Simulation summary

Calculations on V_O defect in the interface region of a-SiO<sub>2</sub> on a-InGaZnO<sub>4</sub>, interface model 2 (a-SiO<sub>2</sub> side of interface 1, d = 1.7 Å) with HISS (remark: one site in one model; includes a wider rearrangement of the stack; the same calculation in HSE06 missed its lab check) yield a (+2/0) charge transition level above the a-InGaZnO<sub>4</sub> VBM of 2.87 eV.